{"formula": "Mg4SnSe2Te3", "sg": "R3m", "case": "-2% biaxial strain in the (0001) plane", "xc": "PBEsol", "cell volume per atom [Å3/atom]": 24}